## Hg3In2Te6 [C2]
HSE06 results
calculated band gap: 0.95 eV
observed: Hg3In2Te6 (defect zincblende, F-43m): band gap = 0.72 eV (300 K, direct)

## CaAcZn2 [Fm-3m]
r2SCAN results
shear modulus: 24 GPa
Young's modulus: 60 GPa